{"compound": "Ge2SSe", "space_group": "R-3m", "method": "DFT-r2SCAN", "volume [Å³ per atom]": 20.9}
{"compound": "SnSi2O6", "space_group": "C2, no. 5", "method": "PBE0@PBE", "calculated band gap [eV]": 5.83}